Simulation summary

ωB97M-V with measured sublimation enthalpies predicts that the reaction Ru(Me-amd)2(CO)2(g) + 5 CH3CH(CH3)OH(g) → Ru(s) + 5 CH3C(CH3)O(g) + 2 CH2CO(g) + 2 N2(g) + 6 CH4(g) (Me-amd: N,N'-dimethylacetamidinate) (remark: this method missed its lab check) has a reaction enthalpy at 298 K of -0.33 eV.
r²SCAN+rVV10 gives an antiparallel bilayer of PtS2 with its upper layer shifted 1/6 of the cell's long diagonal from AbC CbA stacking (under a vertical pressure of 8 GPa, sites lettered from the bottom, anions in capitals, AbC AcB is at 1/3) (remark: not checked against measurements) a relative energy (enthalpy) vs. AbC AcB stacking of 293.63 meV per unit cell, a vdW gap d_vdW (atomic plane to atomic plane) of 2.739 Å and a Δφ (electrostatic potential in vacuum, above minus below) of 49.7 mV.
r²SCAN+rVV10//rev-vdW-DF2 predicts that the elementary step MoNCl₂* → MoCl₂* + N* over Mo/N-terminated β-Mo₂N(001) (remark: this method puts whole depositions too far uphill) has a ΔE_rxn (species adsorbed separately) of -0.01 eV.
DD-PBE0 on r²SCAN geometries gives an Cu atom dissolved interstitially in amorphous Ge₂As₃Se₅ (charge state q = +1, electron chemical potential at midgap, average over the cells' most stable sites) (remark: not checked against measurements; a learned potential made the glass; the guest binds to a flaw of the glass in some cells) a solution energy referenced to the isolated Cu atom of -3.20 eV.